clean Mo(110) surface, surface Mo atom (bonded to H and 10 Mo; level with the adsorbate-free surface's top heavy atom) beside reacted SiH2 (split into SiH (on Mo) and H (on Mo)), coverage 0.89 per nm²
functional: RPBE ΔSCF on r2SCAN+rVV10 geometries
remark: its lab check passed, but had no case like this; other products may be lower
Fermi-referenced Mo 3d5/2 XPS binding energy calibrated to a single measured peak: 227.70 eV
ΔEB(Mo 3d5/2) relative to the substrate line: -0.19 eV